[r²SCAN+rVV10] freestanding Hf0.5Zr0.5O2 membrane with (001) faces and 6 cation layers, derived from the polar oIII polymorph (Pca2_1), polar axis c, Hf and Zr in alternate planes, at -1.5% biaxial strain, with 1 × (OH⁻ added on the positive face and H⁺ added on the negative face) per 26 Å² cell (remark: not checked against measurements): surface energy (mean of both faces, relative to the equally strained crystal and free H2O at 0 K) = 1.49 J/m², energy relative to the bulk monoclinic (P21/c) phase without strain and free H2O at 0 K = 460.2 meV per cation, energy of the equally strained crystal that it was cut from relative to the bulk monoclinic (P21/c) phase without strain = 63.1 meV per cation
[r²SCAN on r²SCAN+rVV10 geometries] freestanding ZrO2 membrane with (110) faces and 5 cation layers, derived from the polar oIII polymorph (Pca2_1), polar axis c, bare (remark: not checked against measurements): surface energy (mean of both faces) = 1.74 J/m², energy relative to the bulk monoclinic (P21/c) phase = 858.4 meV per cation, energy of the crystal that it was cut from relative to the bulk monoclinic (P21/c) phase = 50.0 meV per cation, magnitude of the difference between its faces' vacuum levels = 0.13 eV
[HSE06 on r²SCAN+rVV10 geometries] freestanding HfO2 membrane with (100) faces and 4 cation layers, derived from the polar oIII polymorph (Pca2_1), polar axis c, with 2 × (O replaced by 2 F) on each face per 25 Å² cell (remark: not checked against measurements): surface energy (mean of both faces, relative to the crystal and free HF and H2O at 0 K) = -1.08 J/m², energy relative to the bulk monoclinic (P21/c) phase and free HF and H2O at 0 K = -352.4 meV per cation, energy of the crystal that it was cut from relative to the bulk monoclinic (P21/c) phase = 72.4 meV per cation, energy change from the bare film (per O replaced by 2 F, taking up HF and giving off H2O, negative if favorable) = -2.017 eV, magnitude of the difference between its faces' vacuum levels = 0.00 eV, change in ionisation energy from the bare film (from the bulk band edge, mean of both faces) = 1.67 eV